Simulation summary

formula & case & functional & remark & ε(+2/0) − E_VBM, 4H-SiC [eV] & depth of the +2/0 charge transition level below the conduction band edge of 4H-SiC [eV] & thermodynamic charge-state transition energy (+2/0) measured from the valence band top of amorphous SiO2 [eV] & (+2/0) charge transition level below the CBM of amorphous SiO2 [eV] \\
\hline
interstitial O defect in the near-interface region of a SiO2/4H-SiC(11-20) stack & z = 0.0 Å into a-SiO2 (z = 0 at interface 1), nearest bonded atoms 3 Si at q = +2 and 2 Si at q = -2 & HSE06 & one site in one model; includes a wider rearrangement of the stack; the defect moves or rebonds away from this site; its depth differs with its charge; this method missed its lab check & 1.03 & 2.11 & 3.44 & 4.04 \\